First-principles data

When AtBr2F (Cmc2_1, No. 36) is calculated with rVV10, the conduction-band effective mass is 1.03 m_0.
When CuRh2Se4 (Fd-3m, No. 227) ((100) in-plane biaxial strain of -1.5%) is calculated with GGA-PBEsol, the V/N is 19 Å3/atom.
We ran HLE17 on TaTiCo2 (P4/mmm) (-1.5% uniaxial strain along [001]) and found that its average DOS within approximately ±0.2 eV of the Fermi level is 1.435 states/eV per atom and its average vF is 2.985 10⁵ m/s.
We ran r2SCAN meta-GGA on alpha-Fe2O3 (R-3c) (+1.12% shear strain between [11-20] and [0001]) and found that its average distance from each atom to its closest neighbor is 1.964 angstrom, its shortest Fe–neighbor distance in the first coordination shell is 1.962 angstrom and its maximum distance from Fe to its first-shell neighbors is 2.138 angstrom.
We ran rVV10 on C16H24B2P2 (P-1, No. 2) and found that its harmonic mean of the directional hole effective masses is 2.031 m_0.
When B3AlNP3 (Amm2) is calculated with r2SCAN meta-GGA, the ΔEf is -0.5 eV per atom.
We ran GGA-PBEsol on Zr3NbCN3 (P4/mmm, No. 123) and found that its bulk elastic modulus is 278 GPa.
We ran EAM (force field) on Pt2Ag5Au5 (Pmmm, No. 47) (-2% [010] uniaxial strain) and found that its strain energy per atom is 1.229 meV per atom and its uniaxial stress σ (positive in tension) is -1.196 GPa.
When Ba2Ag3Se2S2 (I4/mmm, No. 139) is calculated with WC, the average DOS within approximately ±0.2 eV of the Fermi level is 0.250 states/eV per atom.
When YRu (R-3m) is calculated with PET-OMAD-S (machine-learned potential), the VRH shear modulus G is 27.45 GPa, the modulus of elasticity (Hill average) is 75.84 GPa, the energy relative to the CsCl-type phase is 330.3 meV per atom, the Hill-averaged Poisson ratio is 0.382, the vL (polycrystal) is 4.209 km/s and the transverse wave speed cT in a polycrystalline solid is 1.842 km/s.
We ran MACE-MPA-0 (machine-learned potential) on Mg4Pt2GaPb (P-6m2, No. 187) and found that its bulk elastic modulus is 80 GPa.
We ran r2SCAN meta-GGA on Rh8Cu (I4/mmm, No. 139) (applied [001]–[100] shear of +4.5%) and found that its calculated energy band gap is 0.0 eV.
When HfZr4Hg (P4/mmm, No. 123) is calculated with PET-OMat-S (machine-learned potential), the V/N is 23 Å3/atom.
When YGa3 (Pm-3m, No. 221) is calculated with GGA-PBEsol, the ΔEf is -0.6 eV per atom.
We ran HSE06 hybrid DFT on MoMnCo6 (P-6m2, No. 187) (remark: doubtful) and found that its V/N is 13 Å3/atom.
We ran GGA-PBEsol on Mg2HgZnS4 (I-42m, No. 121) (applied [100]–[001] shear of +2.25%) and found that its calculated minimum direct band gap is 1.653 eV.
When Mg2Zn2S2TeSe (Pm, No. 6) is calculated with PET-OMat-S (machine-learned potential), the VRH shear modulus G is 20.31 GPa, the modulus of elasticity (Hill average) is 53.72 GPa, the Hill-averaged Poisson ratio is 0.322, the vL (polycrystal) is 4.543 km/s, the transverse wave speed cT in a polycrystalline solid is 2.326 km/s and the ΘD (elastic) is 265.7 K.
We ran r2SCAN meta-GGA on VTaGe (I4/mmm, No. 139) and found that its ρ_calc is 10.42 g cm⁻³, its average distance from each atom to its closest neighbor is 2.556 angstrom, its lattice constant a is 3.778 angstrom, its c lattice constant is 13.61 angstrom and its average nearest-neighbor distance at the 5-coordinate V site is 2.646 angstrom.
When Fe7Pb (I4/mmm, No. 139) is calculated with GGA-PBEsol, the V/N is 12 Å3/atom.
We ran GGA-PBEsol on CuPtF6 (P-1, No. 2) and found that its ΘD (elastic) is 223.6 K.
When K2BaIrO5 (Immm) (at 6 GPa) is calculated with r2SCAN meta-GGA, the lattice constant a is 3.795 angstrom, the b-axis lattice constant is 5.778 angstrom, the c lattice constant is 12.21 angstrom, the ρ_calc is 6.049 g cm⁻³, the average distance from each atom to its closest neighbor is 2.159 angstrom and the shortest Ir–neighbor distance in the first coordination shell is 1.898 angstrom.
When V2Ni3 (Cmcm, No. 63) is calculated with PET-OMat-S (machine-learned potential), the VRH shear modulus G is 76.30 GPa, the modulus of elasticity (Hill average) is 202.2 GPa, the Hill-averaged Poisson ratio is 0.325, the vL (polycrystal) is 6.105 km/s, the transverse wave speed cT in a polycrystalline solid is 3.109 km/s and the ΘD (elastic) is 457.0 K.
We ran GGA-PBEsol on Sr2TeSe2 (I4/mmm, No. 139) and found that its photon energy at which the absorption coefficient reaches 10 μm⁻¹ is 1.900 eV, its reflectance at 589 nm is 32.45 %, its refractive index n (λ = 589 nm) is 3.545, its extinction coefficient k at 589 nm is 0.580, its refractive index n (λ = 193 nm) is 1.649 and its extinction coefficient k at 193 nm is 1.727.
When Os4IrCoSi2 (P-4m2) is calculated with GGA-PBEsol, the ΔEf is 0.0 eV per atom.
When ZnInBiTe (R3m, No. 160) is calculated with GGA-PBEsol, the calculated energy band gap is 0.0 eV.
We ran MACE-MPA-0 (machine-learned potential) on Sr4Ni3AuIn4 (Pm, No. 6) and found that its bulk elastic modulus is 43 GPa.
We ran PET-MAD-S 1.6 (machine-learned potential) on TaZr4W5 (P4/mmm) and found that its ΔEf is 0.2 eV per atom.
We ran PET-OMat-S (machine-learned potential) on BaLi4As2 (R-3m, No. 166) and found that its bulk elastic modulus is 34 GPa.
We ran MACE-MPA-0 (machine-learned potential) on V4MoIr5 (P4/mmm) and found that its C44 is 123.3 GPa, its Hill-averaged Poisson ratio is 0.296, its vL (polycrystal) is 5.427 km/s, its transverse wave speed cT in a polycrystalline solid is 2.922 km/s and its ΘD (elastic) is 402.6 K.
When YbI2 (Pnma, No. 62) is calculated with HSE06 hybrid DFT, the calculated energy band gap is 3.3 eV.
When Hg4Ag3 (I4/mmm, No. 139) is calculated with PET-OMAD-S (machine-learned potential) (remark: without LO-TO splitting), the top zone-centre optical mode is 131 cm-1.
We ran HSE06 hybrid DFT on ZrIrSi (P2_1/m, No. 11) (remark: doubtful: it includes the strain energy of another functional's geometry) and found that its energy per atom referenced to the P-62m structure is 15.07 meV per atom.